First-principles data

LDA gives PbF3 (Fm-3m) a mean electron mass of 0.35 electron masses.
SCAN gives Cd3MgTe2Se2 (Cmm2) a mean electron mass of 0.12 electron masses.
r2SCAN+D3(BJ) predicts that ordered Sb2S0.5Te2.5 (Cm) (remark: doubtful: the gap is so narrow that the bands may be inverted) has a mean electron mass of 0.17 electron masses.
r2SCAN+D3(BJ) predicts that a two-dimensional crystal of AlGaS3 (Cmc2_1) (1 layer) has a mean electron mass of 0.35 electron masses.